First-principles data

According to r²SCAN, trigonal K2Sn2Ge2O7 (P-3m1, no. 164) has a mean Bader charge (K) of 0.87 e, a mean Bader charge (Sn) of 1.33 e, a mean Bader charge (Ge) of 2.48 e and a mean Bader charge (O) of -1.34 e. According to r²SCAN, Ruddlesden–Popper Nd2Ti2O5S2 has an electron effective mass of 0.93 electron masses. At the r²SCAN level, tetragonal Mg4Pt5Al (P4/mmm, no. 123) shows a colour CIELAB (L*) of 81, a colour CIELAB (a*) of 3, a colour CIELAB (b*) of 1 and a colour CIELAB (C*) of 3. According to r²SCAN, Rb2Hg2TeO6 (C2/m) has a distance to the next valence band of 0.41 eV. At the r²SCAN level, the 193Ir Mössbauer spectrum of tetragonal Na2IrF6 (P42/mnm, no. 136) shows an isomer shift against Ir metal (Ir) of -1.65 mm/s. According to r²SCAN, Au9Zn4 (I4/m) has a calculated band gap with spin-orbit coupling of 0.00 eV. According to r²SCAN+SOC, hexagonal Zr2At3Br3 (P-62m, no. 189) has a valence spin splitting of 0.00 meV, a conduction spin splitting of 1 meV and a conduction spin splitting coefficient α of 0.07 eV Å. At the r²SCAN+U shifted to the HSE06 gap level, rhombohedral Ni2InSbO6 (R3, no. 146) shows a refractive index at long wavelengths of 2.03, an electronic permittivity of 4.14, a refractive index at 589 nm of 2.09, a birefringence at long wavelengths of 0.026, a birefringence at 589 nm of 0.027 and a Abbe number of 26. According to r²SCAN, Ba2SrTeO6 (Fm-3m) has an electron density of states mass of 0.44 m_e, an effective density of conduction states at 300 K of 7.3e+18 per cm³, a distance to the next conduction band of 0.72 eV, a hole mass of 2.8 m_e, a hole density of states mass of 8.7 m_e and an effective density of valence states at 300 K of 6.4e+20 per cm³. At the r²SCAN+rVV10 shifted to the HSE06 gap level, triclinic C10H10N8Ni (P-1, no. 2) shows a refractive index at long wavelengths of 1.82, an electronic permittivity of 3.33, a refractive index at 589 nm of 1.88, a birefringence at long wavelengths of 0.354, a birefringence at 589 nm of 0.383 and a Abbe number of 21. At the r²SCAN level, monoclinic KNd(NH2)4 (C2/c, no. 15) shows a distance to the next valence band of 0.02 eV. At the r²SCAN+rVV10 level, Rb3KTl2I6 (C2/m) shows an electron effective mass of 0.58 electron masses. According to r²SCAN+rVV10, orthorhombic KTl2VO4 (Pmn21, no. 31) has a formation energy of -1.90 eV per atom. At the r²SCAN level, GaSbO4 (P21/c) shows a quadrupole coupling size (Sb) of 163 MHz and a highest NQR line (Sb) of 48.6 MHz. At the r²SCAN+U level, monoclinic Ca3MnO4 (C2/m, no. 12) shows a bulk modulus of 125 GPa. At the r²SCAN level, orthorhombic IrSbS (Pbca, no. 61) shows an electron mass (along a) of 0.54 m_e, an electron mass (along b) of 0.78 m_e and an electron mass (along c) of 0.86 m_e.